Ta2Cr (I4/mmm)
functional: r2SCAN meta-GGA
logarithmic derivative of the magnetic moment with respect to volume: 6.15
bulk modulus B: 210 GPa